Computed values

| formula | space group | case | theory | remark | result |
|---|---|---|---|---|---|
| Sr2CoO2Br2 | I4/mmm | P substituting for O, 1 in 10 | r²SCAN | - | electronic density of states near the Fermi level (within about 0.4 eV) 0.067 states/eV per atom; spin polarisation of the electronic states near the Fermi level -43.14 %; net spin magnetic moment per cell 14 Bohr magnetons; largest local spin magnetic moment μ_spin 2.494 Bohr magnetons |
| Y6Si2SbTe3 | P-1 | neutral Si vacancy, 36-atom cell | GGA-PBEsol | - | electronic density of states near the Fermi level (within about 0.4 eV) 0.326 states/eV per atom |
| La2Ir2Au | P2/m | - | r²SCAN+SOC | - | electronic density of states near the Fermi level (within about 0.4 eV) 0.578 states/eV per atom |
| CoNiCu2 | P2/m | Zn atom occupying a Cu lattice site (next to 2 Co, 6 Cu and 4 Ni), 12.5% Zn | r²SCAN | - | electronic density of states near the Fermi level (within about 0.4 eV) 0.610 states/eV per atom; spin polarisation of the electronic states near the Fermi level -48.58 %; net spin magnetic moment per cell 9.161 Bohr magnetons; largest local spin magnetic moment μ_spin 1.951 Bohr magnetons |
| Hf5AlPb2 | I4/mcm | - | GGA-PBEsol | - | electronic density of states near the Fermi level (within about 0.4 eV) 0.826 states/eV per atom; G_VRH 56.78 GPa; aggregate Young's modulus Y (VRH) 146.9 GPa; elastic constant C11 213.9 GPa; elastic constant C12 101.6 GPa; elastic constant C13 60.63 GPa |
| Hf6PtSn | Pm-3 | Cu substituting for Pt, 1 in 4 | GAM | - | electronic density of states near the Fermi level (within about 0.4 eV) 1.048 states/eV per atom |
| Sc2FeCo3 | R-3m | Ni atom occupying a Fe lattice site, 1 in 4 | r²SCAN | - | electronic density of states near the Fermi level (within about 0.4 eV) 0.754 states/eV per atom; spin polarisation of the electronic states near the Fermi level -45.01 %; net spin magnetic moment per cell 18.5 Bohr magnetons; largest local spin magnetic moment μ_spin 2.604 Bohr magnetons |
| RhAl6Ge2 | P31m | neutral antisite Rh on the Ge sublattice, 54-atom cell | WC | - | electronic density of states near the Fermi level (within about 0.4 eV) 0.269 states/eV per atom |
| TiSn3S6Te2 | P3m1 | - | r²SCAN+D3(BJ)-ATM | doubtful | electronic density of states near the Fermi level (within about 0.4 eV) 0.258 states/eV per atom |
| Sc5Sn2Sb | I4/mcm | neutral vacant Sc site (11-fold site), 32-atom cell | HSE06 | doubtful: the average over energy may be far from the value at the Fermi level itself, and can even change the other way | electronic density of states near the Fermi level (within about 0.4 eV) 0.752 states/eV per atom |
| TaMn4Rh | F-43m | Cr substituting for Mn, 1 in 16 | GGA-PBEsol | doubtful: the average over energy may be far from the value at the Fermi level itself, and can even change the other way | electronic density of states near the Fermi level (within about 0.4 eV) 1.193 states/eV per atom |
| V5GaGe2 | C2/c | neutral antisite Ge on the vanadium sublattice (6-fold site), 32-atom cell | GGA-PBEsol | - | electronic density of states near the Fermi level (within about 0.4 eV) 0.816 states/eV per atom |